[DFT (PBEsol)] Al4AsSb3 [P3m1], -1.5% uniaxial strain along [0001]: lowest Γ-point phonon frequency excluding acoustic modes (imaginary reported as negative) = 37.97 1/cm, Tr(κL)/3 at 300 K = 20.99 W/mK, κL (⊥ c, 300 K) = 22.95 W/mK, lattice thermal conductivity κL along c at 300 K = 17.08 W/mK, direction-averaged lattice contribution to the thermal conductivity at 300 K with every element isotopically pure = 21.27 W/mK
[HSE06 hybrid DFT] Cl₆GeSr [Fm-3m]: lowest Γ-point phonon frequency excluding acoustic modes (imaginary reported as negative) = -49.89 1/cm
[DFT (PBEsol)] GeTe₂ [Pbcn], strained +4.5% in shear between [100] and [001]: lowest Γ-point phonon frequency excluding acoustic modes (imaginary reported as negative) = 16.26 1/cm
[HSE06 hybrid DFT] AgPt [P4/nmm]: lowest Γ-point phonon frequency excluding acoustic modes (imaginary reported as negative) = 76.54 1/cm
[PET-OMat-S+D3(BJ) (machine-learned potential)] PtS₄Se₂Sn₂ [C2/m], (100)-plane biaxial strain: +1%, cell clamped out of plane: lowest Γ-point phonon frequency excluding acoustic modes (imaginary reported as negative) = 55.43 1/cm
[HISS] Cd₂MgS₂Te [P3m1], at p = 3 GPa: lowest Γ-point phonon frequency excluding acoustic modes (imaginary reported as negative) = 31.92 1/cm
[MACE-MPA-0 (machine-learned potential)] Mg₂O₇Sb₂ [C2/m]: lowest Γ-point phonon frequency excluding acoustic modes (imaginary reported as negative) = -43.86 1/cm
[PET-MAD-S 1.6 (machine-learned potential)] AgF₅Rb [C2/m]: lowest Γ-point phonon frequency excluding acoustic modes (imaginary reported as negative) = 85.67 1/cm
[HSE03] AgNi₂PdSn₂ [Cmmm]: lowest Γ-point phonon frequency excluding acoustic modes (imaginary reported as negative) = 24.09 1/cm
[r2SCAN meta-GGA] ordered In₀.₈Al₀.₂P₀.₂As₀.₈ [I-4m2]: lowest Γ-point phonon frequency excluding acoustic modes (imaginary reported as negative) = 47.37 1/cm, Tr(κL)/3 at 300 K = 19.26 W/mK, κL (⊥ c, 300 K) = 22.13 W/mK, direction-averaged lattice contribution to the thermal conductivity at 300 K with every element isotopically pure = 19.30 W/mK
[DFT (PBEsol)] ordered Ge₀.₅Si₀.₅O₂ [I4₁md]: lowest Γ-point phonon frequency excluding acoustic modes (imaginary reported as negative) = 183.0 1/cm, Tr(κL)/3 at 300 K = 30.59 W/mK, κL (⊥ c, 300 K) = 26.89 W/mK, lattice thermal conductivity κL along c at 300 K = 37.99 W/mK, direction-averaged lattice contribution to the thermal conductivity at 300 K with every element isotopically pure = 31.71 W/mK
[r2SCAN+D3(BJ)-ATM] RbHS [Cmcm]: lowest Γ-point phonon frequency excluding acoustic modes (imaginary reported as negative) = 50.88 1/cm, relative permittivity εr (electronic contribution, averaged over directions) = 2.744, polarization-averaged long-wavelength refractive index = 1.656